{"formula": "orthorhombic perovskite RbNbO3", "xc": "mBJ", "average electron effective mass [m_0]": 0.80}
{"formula": "CsAuTe", "sg": "Cmcm", "xc": "LDA", "remark": "doubtful", "average electron effective mass [m_0]": 0.45}
{"formula": "KInO2", "sg": "P63/mmc, no. 194", "xc": "LDA", "average electron effective mass [m_0]": 0.31}
{"formula": "Ba4AgAuO4F2", "sg": "C2/m, no. 12", "xc": "r²SCAN", "remark": "doubtful", "average electron effective mass [m_0]": 0.91}
{"formula": "TiFeIrAl", "sg": "F-43m", "xc": "r²SCAN", "remark": "doubtful", "average electron effective mass [m_0]": 0.49}
{"formula": "LuScH2Br4", "sg": "P-3m1", "case": "2 + 2 superlattice", "xc": "r2SCAN+D3(BJ)", "remark": "doubtful", "average electron effective mass [m_0]": 5.36}
{"formula": "HfZrSn2S8", "sg": "P21/m, no. 11", "case": "2 + 2 superlattice", "xc": "r2SCAN+D3(BJ)", "average electron effective mass [m_0]": 0.43}
{"formula": "T-YTaO4", "sg": "I41/a, no. 88", "xc": "r²SCAN", "average electron effective mass [m_0]": 1.88}
{"formula": "Ba2CPNIBr", "sg": "Cm, no. 8", "case": "1 + 1 superlattice", "xc": "MS2", "average electron effective mass [m_0]": 1.09}
{"formula": "Ba2MoWO8", "sg": "I-4", "case": "1 + 1 superlattice", "xc": "r²SCAN", "remark": "doubtful: the result may have an error that comes from the set-up or the analysis", "average electron effective mass [m_0]": 2.28}
{"formula": "Ca2ZrPbO6", "sg": "C2/m", "xc": "r²SCAN", "average electron effective mass [m_0]": 0.41}
{"formula": "chalcopyrite MgSiAs2", "xc": "PBEsol", "average electron effective mass [m_0]": 0.35}
{"formula": "fergusonite YNbO4", "sg": "C2/c, no. 15", "xc": "PBEsol", "remark": "doubtful", "average electron effective mass [m_0]": 1.33}
{"formula": "delafossite AgScO2", "xc": "PBEsol", "average electron effective mass [m_0]": 0.59}
{"formula": "K6OS2", "sg": "P-3m1, no. 164", "xc": "AM05", "average electron effective mass [m_0]": 0.34}
{"formula": "SnSeS", "sg": "P3m1, no. 156", "case": "2 + 2 superlattice", "xc": "r2SCAN+D3(BJ)", "average electron effective mass [m_0]": 0.34}
{"formula": "CdHgMg4S2Te3Se", "sg": "Cm, no. 8", "case": "1 + 1 superlattice", "xc": "TASK", "average electron effective mass [m_0]": 0.22}
{"formula": "SrCaO2", "sg": "P-3m1", "case": "3 + 3 superlattice", "xc": "r²SCAN", "average electron effective mass [m_0]": 0.59}
{"formula": "Rb2Al2AsP", "sg": "P2/m", "case": "1 + 1 superlattice", "xc": "MS1", "average electron effective mass [m_0]": 0.44}
{"formula": "Cu2CdGeS4", "sg": "I-42m, no. 121", "xc": "r²SCAN", "average electron effective mass [m_0]": 0.14}
{"formula": "NaSrHgBi", "sg": "F-43m, no. 216", "xc": "PBEsol", "average electron effective mass [m_0]": 0.17}
{"formula": "AgAuP2O4", "sg": "Pm, no. 6", "case": "1 + 1 superlattice", "xc": "r2SCAN+D3(BJ)", "average electron effective mass [m_0]": 0.78}
{"formula": "Ag2AlGaO4", "sg": "R-3m, no. 166", "case": "2 + 2 superlattice", "xc": "PBEsol", "average electron effective mass [m_0]": 0.45}
{"formula": "Cd2SiGeN4", "sg": "P2221", "case": "2 + 2 superlattice", "xc": "r²SCAN", "average electron effective mass [m_0]": 0.22}